First-principles data

[LDA on r²SCAN+rVV10 geometries] a free-standing (001) film of 6 cation layers cut from polar orthorhombic (Pca21) ZrO2, polar axis c, with 2 NH3 taken up on each face per 27 Å² cell, faces named by its polarization as cut (remark: not checked against measurements; the film left that phase as it relaxed, and what it became depends on the search; sensitive to the arrangement of H): vacuum level at the polarization's positive face minus that at its negative face = 0.00 eV
[r²SCAN+rVV10] polar o-phase (Pca21) Hf0.5Zr0.5O2 (011) film with 8 layers of metal ions and vacuum on both sides, polarization along c, alternating Hf and Zr planes, biaxially strained by -3%, passivated with 1 OH⁻ (positive face) and 1 H⁺ (negative face) per 35 Å² cell (remark: not checked against measurements; it may have no barrier to the lower form; sensitive to the arrangement of H; only metastable): vacuum level at the polarization's positive face minus that at its negative face = 1.08 eV